[rev-vdW-DF2] dissociation of adsorbed C2 into 2 C adatoms on Ru(101̄1) (remark: this method missed its lab check): activation barrier from the adsorbed reactant = 0.57 eV
[RPBE//rev-vdW-DF2] scission of surface-bound Mo(CO)₂ into surface-bound Mo(CO) and CO on Mo(321) predosed with N to 10.8 atoms/nm², 1.11 nm² cell (remark: the surface itself rearranges; the layer rearranges into a higher form than its reference, and a lower one may exist; the layer has a lower arrangement that the search missed; the search may have missed a lower arrangement of the layer; only an estimate, as no saddle converged): activation barrier from the adsorbed reactant = 1.01 eV